Calculated properties

According to optB88-vdW, GaInPAs (Pmm2) has a volume of 26 Å³ per atom.
According to DD-r²SCANH, Hg4P6N12O (I-43m) has a calculated smallest direct gap of 2.767 eV.
At the HSE06 level, the hafnium iridium rhodium arsenide Hf4IrRh3As4 (P-43m) shows a calculated smallest direct gap of 0.856 eV.
According to PBEsol, the Cs-Na-Tl-Bi compound CsNaTlBi (R3m) has an electron effective mass of 0.32 electron masses.